PBEsol ΔSCF on r²SCAN+rVV10 geometries gives a surface O atom (bonded to Si, and to Hf of the adsorbate; 0.3 Å below the adsorbate-free surface's top heavy atom) beside the adsorbed product of the step O-H* + HfCl4 → O-HfCl3* + HCl on SiO2(101) (α-cristobalite, single SiOH: 4.9 nm⁻²) (surface coverage 0.61 nm⁻²) (remark: its lab check passed, but had no case like this; the product may have lower forms) an O 1s core-electron binding energy (CEBE) from the adsorbate-free substrate's vacuum level on a scale anchored to one measured line of 537.32 eV and an O 1s CLS relative to the substrate component of -0.63 eV.

PBEsol ΔSCF on r²SCAN+rVV10 geometries predicts that a surface O atom (bonded to 4 Hf; 2.8 Å below the adsorbate-free surface's top heavy atom) beside reacted H2O (split into OH (on Hf) and H (on O)) on clean m-HfO2(001) (surface coverage 0.95 nm⁻²) (remark: its lab check passed, but had no case like this; the surface is metastable, as it has a lower form; other products may be lower) has an O 1s core-electron binding energy (CEBE) from the adsorbate-free substrate's vacuum level on a scale anchored to one measured line of 536.40 eV and an O 1s CLS relative to the substrate component of 0.22 eV.

HSE06 ΔSCF on r²SCAN+rVV10 geometries gives a surface O atom (bonded to 3 Al; 3.7 Å below the adsorbate-free surface's top heavy atom) beside intact adsorbed AlEt3 on non-crystalline Al2O3 carrying 7.2 fluorine atoms per nm² of surface (surface coverage 0.90 nm⁻²) (remark: its lab check passed, but had no case like this; one small patch, and a learned potential made the glass; the surface is metastable, as it has a lower form; partly dissociated, with a bond stretched by over 18%; a bond of the surface opens) an O 1s core-electron binding energy (CEBE) from the adsorbate-free substrate's vacuum level on a scale anchored to one measured line of 537.45 eV and an O 1s CLS relative to the substrate component of -0.27 eV.